an intermediate of the gas-phase insertion AlF3 + SiHCl → Al(SiHClF)F2, singlet, with both the old and the new bonds, off the path; PW6B95-D3(BJ)//ωB97X-D3(BJ) (remark: not checked against measurements); enthalpy at 298 K relative to the separated reactants: -111.8 kJ/mol
the reactant complex of the gas-phase protolysis NbF5 + CH3CH2OH → Nb(CH3CH2O)F4 + HF, singlet; PBE0-D3(BJ)//ωB97X-D3(BJ) (remark: not checked against measurements); enthalpy at 298 K relative to the separated reactants: -89.8 kJ/mol
reactant complex of the gas-phase ligand exchange Ti(N(CH3)2)2Cl2 + SiH3N(CH3)2 → Ti(N(CH3)2)3Cl + SiH3Cl, calculated as a singlet; PBE0-D3(BJ)//ωB97X-D3(BJ) (remark: not checked against measurements); enthalpy at 298 K relative to the separated reactants: -28.1 kJ/mol
product complex of the gas-phase protolysis Rh(MeCp)(chd) + PH3 → Rh(PH2)(chd) + MeCpH, singlet; MeCpH: 1-methylcyclopentadiene, chd: 1,3-cyclohexadiene; PBE0-D3(BJ)//ωB97X-D3(BJ) (remark: not checked against measurements); enthalpy at 298 K relative to the separated reactants: 28.2 kJ/mol